Formula, Functional, Remark, Complex binding energy (> 0 is attractive) for neutral defects [eV]
free-standing 2H-MoS₂ monolayer containing Te_S next to V_S in the opposite S sublayer, r²SCAN+rVV10, not checked against measurements, -0.17